{"formula": "IrSi", "sg": "Pnma, #62", "case": "Ar at a vacancy trap on the Ir sublattice", "xc": "DFT-r2SCAN", "remark": "not checked against measurements; the small cell strains the interstitial, raising its energy", "log10 of the vacancies per host atom needed to trap half of the Ar (100 °C)": -29.4, "log10 of the vacancies per host atom needed to trap half of the Ar (400 °C)": -16.4, "log10 of the vacancies per host atom needed to trap half of the Ar (800 °C)": -10.3}